Calculated properties

formula; symmetry; system; functional; result; observed
diamond (C); -; biaxially strained by -2% in the (001) plane; DFT (PBEsol); "density 3.673 g cm⁻³; average nearest-neighbor distance 1.522 Å; shortest C nearest-neighbour distance 1.522 Å; d_max from C to its first coordination shell 1.522 Å; ε⊥ (normal to the (001) plane) 0.538 %"; unstrained C (diamond, Fd-3m): density = 3.52 g/cm³ (300 K)
TaGe; F-43m; -; DFT (r2SCAN); "density of states within about 0.2 eV of the Fermi energy 0.699 states/eV per atom; average vF 4.257 10⁵ m/s"; -